DFT results

Q: What does optB88-vdW give for Hf2Ti2BiSb (space group I4mm, no. 107)?
A: The theoretical band gap is 0.00 eV.

Q: What does DFT-HSE06 give for MgZnPbSnS4 (space group P2/m, no. 10)?
A: The theoretical band gap is 0.43 eV.

Q: What does GW (G₀W₀@HSE06) give for Ba4PbO5 (space group I4) (+3% biaxial strain in the (001) plane, other dimensions held)?
A: The theoretical band gap is 3.96 eV.

Q: What does GLLB-SC give for CdSiN2 (space group I-42d, no. 122) ((001) in-plane biaxial strain of -1.5%)?
A: The theoretical band gap is 3.03 eV.